DFT results

* alpha-LiBO2, uniaxial [001] strain of -2.25%: revPBE+D3 (remark: doubtful) mean electron mass 2.10 m_e
* Mn1 Ni2 Pt1 in R-3m: DFT (r2SCAN) (remark: not the ground state; doubtful: it includes the strain energy of another functional's geometry) energy of formation -0.1 eV/atom